Simulation summary

formula & case & functional & remark & result \\
\hline
silicon (100)-(2×1) with a single fluorine on each dimer atom & etch step (*Si)SiF3 + Cl(g) → *Si• + SiClF3(g) (Cl• breaking the last Si-Si back bond; once the site has reacted with 2 F2), 1.18 nm² cell & HSE06-D3(BJ)//r2SCAN+rVV10 with a ωB97M-V cluster correction & not checked against measurements; without the halogen atom's spin-orbit coupling & adsorption energy of the reactant in the initial state, negative when bound -0.13 eV; E$_{rxn}$, isolated reactants to isolated products -2.38 eV \\
F-terminated Ge(110) (one F per surface Ge atom) & etch step (*Ge)(*GeF)2GeF + H2O(g) → (*Ge)(*GeF)2Ge(OH) + HF(g) (H2O replacing F), 1.36 nm² cell & RPBE//r2SCAN+rVV10 & not checked against measurements & energy of adsorption before reaction (negative = favourable) -0.10 eV; E(separated products) − E(separated reactants) 0.13 eV; reaction energy from separated reactants to adsorbed products 0.54 eV; energy required to desorb the volatile reaction product -0.41 eV \\
α-cristobalite SiO2(101) with 4.9 single silanols per nm² & reaction Sn-O-H* + ZnEt2 → Sn-O-ZnEt* + C2H6 (next cycle's ligand exchange; following O-H* + SnCl4 → O-SnCl3* + HCl and then O-SnCl3* + H2O → O-SnCl2(OH)* + HCl and then O-SnCl2(OH)* + H2O → O-SnCl(OH)2* + HCl and then O-SnCl(OH)2* + H2O → O-Sn(OH)3* + HCl; the grafted Sn is bonded to one O and one OH of the surface), 1.63 nm² cell & HSE06-D3(BJ)//r2SCAN+rVV10 & not checked against measurements; the starting surface has a lower form & pre-reaction adsorption energy (negative = energetically favorable) -0.83 eV; E(separated products) − E(separated reactants) -1.39 eV; reaction energy from separated reactants to separated products at the most favorable site found -1.57 eV; reaction energy from isolated reactants to adsorbed products (before desorption) -1.67 eV; energy change on desorption of the product molecule (adsorbed → gas) 0.28 eV \\
β-Si3N4(0001) with 6.0 NH2 and 6.0 NH per nm² & etch step (*N)2SnF2 + HCl(g) → (*N)SnClF2 + *NH (HCl breaking the Sn-N back bond; once the site has reacted with 1 HF; Sn in place of the reacting Si atom; the site also has a dative bond to *NH2), 1.50 nm² cell & rev-vdW-DF2//r2SCAN+rVV10 & not checked against measurements; a proton is already shared or passed in the adsorbed state & energy of adsorption before reaction (negative = favourable) -1.08 eV \\